First-principles data

Task: estimate the r²SCAN result for the (110) YTi2Ru3 surface in P4/mmm (8.8 Å thin film).
Answer: work function 4.00 eV

Task: estimate the r²SCAN result for a (001) slab of Nb3WMo2 (thickness ≈ 14 Å, indexed as {110} in the underlying cubic cell).
Answer: work function 4.61 eV

Q: What does PBEsol give for the neutral Vac_P defect (site 1 of 2) in Al5P3Sb2 in Imm2 (vs. pure elements, 50 atoms/cell) (remark: doubtful: it relaxed to a cell whose proportions differ from the given one's by over 8%)?
A: The formation energy is 3.33 eV.

Q: What does PBEsol give for the neutral Vac_Ge defect (next to 3 C and 1 Si) in GeSi3C in Cm (vs. pure elements, 40 atoms/cell)?
A: The formation energy is 3.23 eV.

Q: What does LDA give for the (001) In4Bi surface in C2/m (5.5 Å thin film) (remark: doubtful)?
A: The work function is 3.95 eV.

Task: estimate the GW (G0W0@r2SCAN) result for Y3Sc4AlN8 in P2.
Answer: calculated widest gap near the Fermi level 0.796 eV and calculated gap between filled and empty levels 0.796 eV

Q: What does PBEsol give for the Pd_Ir defect (site 2 of 3) in Sc3Ir2Ni in P-3m1 (1 of 12 replaced)?
A: The substitution energy is 0.13 eV.

Q: What does SevenNet-l3i5+D3(BJ) (machine-learned potential) give for the neutral Vac_Se defect in BeZn3S2Se2 in Cmm2 (vs. pure elements, 32 atoms/cell)?
A: The formation energy is 3.47 eV.

Task: estimate the PBEsol result for the neutral Li_i defect in Y6ScGaN8 in P2/m (supercell of 32 atoms).
Answer: calculated gap between filled and empty levels 0.000 eV

Task: estimate the PBEsol result for the Na_La defect in t-lanthanum orthovanadate (1 of 6 replaced).
Answer: substitution energy 10.07 eV

Q: What does LDA+SOC give for D022 VPt3 in I4/mmm?
A: The density of states within about 0.4 eV of the Fermi level is 1.031 states/eV per atom, the largest spin moment on one atom is 0.286 μB and the largest orbital moment on one atom, in size is 0.037 μB.
When VPt3 (phase not stated) is measured, the ordered moment is 1 μB (for V, 1.7 K, atomically ordered).

Q: What does HISS give for the Sb_Te defect in a sheet of Li2TeI6 (1 of 7 replaced)?
A: The electron affinity is 6.06 eV.